Simulation summary

* 180° domain wall on the (314̄0) plane in wurtzite BN, an IDB* with a kink every 3½ cells, whose step moves those kinks, at -4% biaxial strain across the polar axis: DFT (PBEsol) (remark: not checked against measurements) domain wall energy 1084.9 mJ/m², polarization change across the domain wall 458.7 μC/cm²
* nitrided SiO2 on the polar faces of 4H-SiC, model's only Si atom bonded to three C and one H in the 4H-SiC in a stack: PBEsol on HSE06 geometries (remark: atoms' shifts narrowly missed their lab check; one small model of the interface; the frozen core made Si's shifts 12% too large in test molecules) initial-state Si 2p binding-energy shift (relative to the mean line inside the 4H-SiC) -0.26 eV